HSE06 hybrid DFT predicts that a monoclinic B4P2AsSb(010) slab (Cm) (8.4 Å film) has an electron affinity χ of 4.60 eV.

r2SCAN+D3(BJ)-ATM predicts that the neutral point defect Sc_Y in orthorhombic In2ScYN4 (Cmmm) (32-atom cell, from the pure elements) has a formation energy E_f of -0.24 eV.

DFT-LDA gives a monoclinic InAg2Au6(100) slab (C2/m) (8.7 Å film) (remark: doubtful: it includes the strain energy of another functional's geometry) a specific surface energy of 1.53 J m⁻².

DFT (PBEsol) gives trigonal PbLaSbO6 (P312) a C33 of 138.8 GPa, a C44 of 55.81 GPa, an isotropic Poisson ratio (VRH) of 0.330, a vL (polycrystal) of 5.199 km/s, an aggregate shear-wave velocity VS of 2.622 km/s and a θD from the mean sound velocity of 356.3 K.

PBEsol+DMFT gives fct PtCo a maximum dynamically screened moment of a d shell in the paramagnetic state of 1.240 μ_B and a maximum instantaneous local moment of a d shell of 1.786 μ_B.

r2SCAN meta-GGA predicts that the point defect Fe_B (6-fold site) in alpha-rhombohedral boron (1 in 48) (remark: doubtful: the cell isn't fully relaxed) has a substitutional energy of 3.81 eV.

DFT (PBEsol) predicts that Lu substituting for Sc (8-fold site) in Sc3PtNi2 (P4/mmm) (1 in 12) has an electronic DOS in a window of about ±0.4 eV centered on the Fermi energy of 0.654 states/eV per atom.

HSE06 hybrid DFT gives a hexagonal Rh2Cr(0001) slab (P6_3/mmc) (19.1 Å film) an electronic DOS in a window of about ±0.2 eV centered on the Fermi energy of 0.558 states/eV per atom.

r2SCAN meta-GGA gives the point defect Al_Ga (next to 4 N) in rhombohedral Ga2NP (R3m) (1 in 16) a cell length a of 3.519 angstrom, a unit-cell parameter c of 34.73 angstrom, a doped-site bond distance d_avg, averaged over the 4 nearest neighbours of 2.005 angstrom and a lattice volume change on a per-atom basis of -0.544 %.

PET-OMat-S (machine-learned potential) gives Cs2GeBrCl4I (I4mm) a C44 of 4.30 GPa, a maximum zone-centre phonon frequency ω_max of the modelled cell of 265.6 1/cm, a mixing enthalpy with respect to I4mm Cs2GeCl5I and I4mm Cs2GeBr5I of 0.847 meV per atom, an isotropic Poisson ratio (VRH) of 0.276, a vL (polycrystal) of 1.975 km/s and an aggregate shear-wave velocity VS of 1.099 km/s.

AM05 predicts that RuNiSi (P3m1) (remark: doubtful: it includes the strain energy of another functional's geometry) has an enthalpy of formation of -0.51 eV/atom.

r2SCAN meta-GGA predicts that the neutral point defect Vac_Au in monoclinic AuRb4ICl2 (P2/m) (32-atom cell) has a total magnetization of the cell of 1 μ_B and a largest local spin magnetic moment μ_spin of 0.017 μ_B.

HISS+SOC gives a monoclinic PbCs2Br4(100) slab (C2/m) (12.5 Å film) a VBM depth below vacuum of 6.21 eV.

mBEEF gives the point defect Se_As in trigonal In4PAsSb2 (P3m1) (1 in 4) (remark: doubtful: it includes the strain energy of another functional's geometry) a substitutional energy of 0.07 eV.

r2SCAN meta-GGA predicts that a neutral Ni vacancy (next to 12 Ni) in NiAl (P-3m1) (54-atom cell, Al-rich) (remark: doubtful: the cells may be in different spin or electronic states, so their differences needn't come from the stated change) has a formation energy E_f of 0.71 eV.

DFT (PBEsol) gives a tetragonal Mo5W4Zr(110) slab (P4/mmm) (4.5 Å film) a computed band gap Eg of 0.00 eV.

MACE-MPA-0 (machine-learned potential) predicts that the neutral point defect Vac_Co (site 3 of 4) in tetragonal FeCo (P4mm) (32-atom cell, Co-rich) has a formation energy E_f of 1.88 eV.

DFT (PBEsol) gives a (10-10) film of SrPt2CuSi2 (about 11 Å thick (on the ordered crystal's own axes), with Pd for the outermost Pt) (remark: doubtful) an electronic DOS in a window of about ±0.2 eV centered on the Fermi energy of 0.359 states/eV per atom.

HISS+SOC gives the (11-20) surface of AgGaTe2 (R3m) (6.7 Å film) (remark: doubtful: it includes the strain energy of another functional's geometry) a specific surface energy of 0.17 J m⁻².

HSE06 hybrid DFT predicts that the neutral point defect Vac_Mg in tetragonal ZnPd2LaMg (I-4m2) (25-atom cell, from the pure elements) (remark: doubtful: it includes the strain energy of another functional's geometry) has a formation energy E_f of 1.46 eV.

SevenNet-l3i5 (machine-learned potential) predicts that orthorhombic Pb2ZnPt3 (Cmcm) (remark: doubtful: it relaxed to a cell whose proportions differ from the given one's by over 8%) has an enthalpy of formation of -0.28 eV/atom.

r2SCAN+rVV10 predicts that a tetragonal Hg2CuBS4(100) slab (I-4) (8.2 Å film) has a specific surface energy of 0.87 J m⁻².

WC predicts that a (001)-cut slab of SnAg5Sc6 (about 7 Å thick ({110} on the underlying cubic axes), with Cd for the outermost Ag) has a workfunction of 3.47 eV.

r2SCAN meta-GGA gives tetragonal Al5TaTi4 (P4/mmm) an electronic DOS in a window of about ±0.4 eV centered on the Fermi energy of 0.734 states/eV per atom.